Compound & Symmetry & Theory & Heat of formation [eV per atom] \\
\hline
orthorhombic KNa$_{2}$AsO$_{4}$ & Pmn2$_{1}$ & DFT-r2SCAN & -1.9 \\
hexagonal Ni$_{6}$ZnSb & P$\bar{6}$m2 & DFT-r2SCAN & -0.1 \\
tetragonal BaIn$_{2}$Sn$_{2}$ & I4/mmm & DFT-r2SCAN & -0.4 \\
rhombohedral K$_{2}$UW$_{3}$O$_{12}$ & R$\bar{3}$m & r²SCAN+U & -2.5 \\
orthorhombic Nd$_{3}$N$_{2}$SeBr & Pnma & r²SCAN+rVV10 & -1.9 \\
rhombohedral TlNbO$_{3}$ & R$\bar{3}$ & r²SCAN+rVV10 & -2.3 \\
Ca2Pd(PO4)2 & C2/m & DFT-r2SCAN & -2.6 \\
orthorhombic RhAl$_{5}$ & Pmma & DFT-r2SCAN & -0.4 \\
hexagonal CsK$_{3}$ZnSb$_{2}$ & P6$_{3}$/mmc & r²SCAN+rVV10 & -0.6 \\
monoclinic LiNbI$_{6}$ & C2/m & r²SCAN+rVV10 & -0.7 \\
trigonal Hf$_{6}$ON & P$\bar{3}$1c & DFT-r2SCAN & -1.3 \\
C11H9FN2O3 & P-1 & r²SCAN+rVV10 & -0.3 \\
monoclinic NaBaAsS$_{3}$ & P2$_{1}$/c & r²SCAN+rVV10 & -1.3 \\
orthorhombic Mg$_{3}$Zn$_{2}$Ga$_{9}$ & Immm & DFT-r2SCAN & 0.0 \\
cubic Ba$_{4}$CaB$_{3}$N$_{6}$ & Im$\bar{3}$m & DFT-r2SCAN & -1.2 \\
monoclinic Rb$_{3}$LiCe$_{2}$Se$_{6}$ & C2/m & r²SCAN+rVV10 & -1.7 \\